First-principles data

When Mo substituting for Si at the coincidence interface of tetragonal MoSi2(110) with Si-terminated 3C-SiC(111) (substituting on the most compressed Si site, one antisite atom per 0.71 nm², matched at 4:9 surface cells, rotated by 0.1°, SiC strained by -2% and -2.3%) is calculated with r2SCAN (remark: not checked against measurements; an idealized interface, with no sites tried inside the SiC), the segregation energy relative to a substitutional site in bulk MoSi₂ (negative = favorable segregation) is -0.76 eV.

We ran r²SCAN with semicore states on a Ga atom (bonded to 4 O at 1.81 to 1.88 Å) (the lower in coupling of 2 such) in amorphous In-Ga mixed oxide with a molar In-to-Ga ratio of 2:1 (quenched structure 2, no defects) (remark: such values missed their lab check; a learned potential made the glass) and found that its ⁷¹Ga quadrupolar coupling constant C_Q is 14.7 MHz.

We ran PBE0-D3(BJ)//ωB97X-D3(BJ) on the process HfF₂(NH₃)(g) + e⁻ → HfF(NH₃)(g) + F⁺(g) + 2e⁻ (remark: not checked against measurements; the spin-orbit correction may lower a closed shell slightly too much) and found that its thermodynamic energy threshold E_thr at 0 K is 24.00 eV.

When Mg/Mo co-doped tetragonal ZrO₂ (P42/nmc) with 3.12% Mg and 3.12% Mo on the cation sites (zero stress, one Zr₃₀MgMoO₆₄ special quasirandom structure (SQS)) is calculated with PBEsol (remark: the same calculation in r2SCAN+rVV10 missed its lab check), the εr^S (static, mean) is 47.5, the lowest principal static dielectric constant at constant strain is 21.2, the intermediate principal value of the clamped static dielectric tensor is 59.2 and the largest principal static relative permittivity ε^S is 62.1.

We ran ωB97M-V//ωB97X-D3(BJ) on the gas-phase dissociative ionization e⁻ + SiF(NMe2)3 → Si(NMe2)3 + F⁺ + 2 e⁻ (remark: not checked against measurements) and found that its thermodynamic energy threshold E_thr at 0 K is 24.51 eV.

When antipolar Pbca-Hf₀.₅Zr₀.₅O₂ with 6.25% of the host cations replaced by titanium (polar-phase (001) in-plane lattice, ε∥ = -3%, this phase in its lowest-energy epitaxial orientation, single quasirandom Hf₁₅Zr₁₅Ti₂O₆₄ supercell) is calculated with r²SCAN+rVV10, the average AIM (Bader) charge of Ti is 2.35 e, the average AIM (Bader) charge of Hf is 2.73 e, the average AIM (Bader) charge of Zr is 2.69 e and the average AIM (Bader) charge of O is -1.34 e.

When BH2 adsorbed on Mo(321) is calculated with RPBE//rev-vdW-DF2 (remark: the same calculation in rev-vdW-DF2 missed its lab check), the ΔEf [BH₃(g)/H₂(g) reference] is -2.30 eV.

We ran harmonic transition-state theory on r²SCAN+rVV10//rev-vdW-DF2 on the surface reaction Ru(PF₂)₂(PF₃)_ads → Ru(PF₂)₂_ads + PF₃_ads over Ru(0001) (remark: the same calculation in rev-vdW-DF2 missed its lab check on barriers) and found that its log10 of the reverse reaction rate per site in s⁻¹ at unit coverages and 300 °C is 9.3.

When Li_Si in 4H-SiC (P6₃mc) (4H, Si(k) site, q = -3, defect concentration 1×10²⁰ cm⁻³, free-carrier scattering neglected) is calculated with PBEsol (partly with r²SCAN force constants) + T-matrix and Boltzmann transport (remark: the same calculation in r2SCAN missed its lab check on dopants that give free carriers; the defect's scattering is probably a little low), the average phonon-defect relaxation rate 1/τ at 2 THz, force-constant change only is 0.19 ns⁻¹, the average phonon-defect relaxation rate 1/τ at 3 THz, force-constant change only is 0.98 ns⁻¹, the average phonon-defect relaxation rate 1/τ at 4 THz, force-constant change only is 3.8 ns⁻¹, the average phonon-defect relaxation rate 1/τ at 6 THz, force-constant change only is 180 ns⁻¹, the average phonon-defect relaxation rate 1/τ at 8 THz, force-constant change only is 110 ns⁻¹ and the average phonon-defect relaxation rate 1/τ at 12 THz, force-constant change only is 130 ns⁻¹.

We ran r²SCAN+rVV10 on the reaction Ru(chd)(CO)3 → Ru(chd)(CO)2* + CO (neutral ligand's displacement; chd = 1,3-cyclohexadiene) on hydroxylated (0001) surface of α-Al₂O₃ with a bridging OH density of 15.3 nm⁻² (1.37 nm² surface cell) (remark: not checked against measurements; a higher saddle may lie on the way; a lower path may exist; the saddle may be that of another motion) and found that its activation barrier from the adsorbed state is 1.96 eV, its saddle-point energy relative to the separated reactants is 1.19 eV, its reverse reaction barrier relative to the adsorbed product state is 0.18 eV and its overall energy barrier including desorption (largest rise from any state to a later one) is 2.03 eV.

We ran r2SCAN on an O atom (bonded to 2 Ga and 1 Zn; 2.84 Å from the defect) at an O vacancy holding two H (charge +2; as one H on metal and a hydroxyl; the missing O was bonded to 2 In and 1 Ga; nearest metals Ga at 1.7 Å, In at 2.0 Å, In at 2.4 Å, Ga at 3.3 Å and Zn at 3.8 Å) in amorphous InGaZnO4 of low density (4.75 g/cm³) (remark: not checked against measurements; a learned potential made the glass; without the cell's charged background, about 0.2 eV higher per unit of positive charge; with the core hole its sign may differ) and found that its initial-state O 1s core-level binding energy shift relative to the O average in the defect-free film is 0.19 eV and its change in the atom's initial-state O 1s binding energy on introducing the defect is 0.33 eV.

When the splitting of the silicon model compound Si(SiH₃)₂(OH)-SiH₃ at the Si-Si bond by NH₃ in water (extra explicit H2O: 3, etchant: 1 mol/L, pathway: direct, no adduct) is calculated with ωB97M-V/C-PCM//B3LYP-D4 (remark: this method missed its lab check), the complexation free energy at 25 °C (reactant complex minus separated reactants) is 21.4 kJ mol⁻¹, the ΔG‡ of the first step (concerted Si–N formation and Si–Si cleavage) measured from the separated reactants at 25 °C is 121.4 kJ mol⁻¹, the ΔG(INT) relative to isolated reactants (bond cleaved, new group on central atom, T = 25 °C) is 110.9 kJ mol⁻¹, the Gibbs free energy of the second transition state (H transfer) relative to the separated reactants at 25 °C is 113.5 kJ mol⁻¹ and the Gibbs energy ΔG of the post-reactive complex relative to the reactants at infinite separation (25 °C) is -32.1 kJ mol⁻¹.

When Si2Cl6 adsorbed on a full inhibitor layer of butanethiol (bound by BuSH → C4H9* + S* + ½ H2; 2.7 per nm²) on clean tungsten (110) surface (1.48 nm² supercell) is calculated with transition-state theory on rev-vdW-DF2//r²SCAN+rVV10 (remark: not checked against measurements; with estimated vibrations), the decadic logarithm of the molecular desorption rate constant in s⁻¹ at 250 °C is 12.4.

When the reaction SiF₃Br(g) + e⁻ → SiF₃⁻(g) + Br(g) is calculated with PBE0-D3(BJ)//ωB97X-D3(BJ) (remark: not checked against measurements), the thermodynamic energy threshold E_thr at 0 K is 1.87 eV.

We ran r²SCAN+rVV10//rev-vdW-DF2 on the reaction CH2C* → CHC* + H* on Si-terminated MnP-type RhSi(011) (axes b < a < c) (remark: not checked against measurements) and found that its ΔE_rxn (species adsorbed separately) is 0.19 eV.

We ran ωB97M-V/SMD//B3LYP-D4 on the aqueous cleavage of the Si-O bond of Si(OH)2-O in the ring Si(OH)2O(Si(OH)2O) (a cluster model of strained SiO2) by HF (associative pathway, 3 additional explicit waters, etchant concentration 1 mol/L) (remark: this method missed its lab check) and found that its complexation free energy at 25 °C (reactant complex minus separated reactants) is 12.8 kJ mol⁻¹, its Gibbs energy of activation for TS1 measured from the separated reactants (Si-F formation and H transfer, 25 °C) is 25.2 kJ mol⁻¹, its ΔG(separated reactants → intermediate adduct) at 25 °C is -18.3 kJ mol⁻¹ and its Gibbs energy ΔG of the post-reactive complex relative to the reactants at infinite separation (25 °C) is -93.9 kJ mol⁻¹.